Compound & Case & Method & Remark & Adiabatic electron affinity [eV] & Anion vertical detachment energy [eV] \\
\hline
gaseous AlH2(iBu) & name: dihydrido(isobutyl)aluminium & B2GP-PLYP-D3(BJ)//ωB97X-D3(BJ) & not checked against measurements & 0.17 & 0.84 \\
gaseous ZnEt(OtBu) & name: (tert-butoxo)(ethyl)zinc & ωB97M-V//ωB97X-D3(BJ) & not checked against measurements; the ion is at best metastable & -0.14 & 0.79 \\